First-principles data

r²SCAN+rVV10 predicts that Cu2 O5 Sn2 (space group P42) has a volumetric mass density of 6.93 g/cm³, an energy relative to the most stable decomposition products of 162 meV per atom, a cohesive energy per atom of 4.59 eV per atom and a Fermi-level density of states of 0.04 per eV per atom.
r²SCAN gives GeNbO (space group P-421m) a volumetric mass density of 7.03 g/cm³, an energy relative to the most stable decomposition products of 100 meV per atom, a cohesive energy per atom of 5.85 eV per atom and a Fermi-level density of states of 0.28 per eV per atom.
r²SCAN gives C2 In4 Ni1 (space group P-3) a volumetric mass density of 6.71 g/cm³, an energy relative to the most stable decomposition products of 33 meV per atom, a cohesive energy per atom of 4.26 eV per atom and a Fermi-level density of states of 0.27 per eV per atom.
r²SCAN+rVV10 predicts that P2O2Te (space group Cmce) has a volumetric mass density of 3.77 g/cm³, an energy relative to the most stable decomposition products of 202 meV per atom, a cohesive energy per atom of 4.07 eV per atom and a Fermi-level density of states of 0.03 per eV per atom.
r²SCAN predicts that GaHfN2 (space group Cm) has a volumetric mass density of 9.28 g/cm³, an energy relative to the most stable decomposition products of 57 meV per atom, a cohesive energy per atom of 5.95 eV per atom and a Fermi-level density of states of 0.11 per eV per atom.
r²SCAN+rVV10 gives Mn2 S4 V1 (space group C2/m) a volumetric mass density of 3.93 g/cm³, an energy relative to the most stable decomposition products of 18 meV per atom, a cohesive energy per atom of 4.53 eV per atom and a Fermi-level density of states of 0.19 per eV per atom.
GGA-PBEsol gives C1 Fe2 Si1 Y1 (space group Cmcm) a volumetric mass density of 6.29 g/cm³ and a Fermi-level density of states of 0.78 per eV per atom.
GGA-PBEsol gives Mn7 Se8 (space group C2/m) a volumetric mass density of 6.38 g/cm³, an energy relative to the most stable decomposition products of 38 meV per atom and a Fermi-level density of states of 0.43 per eV per atom.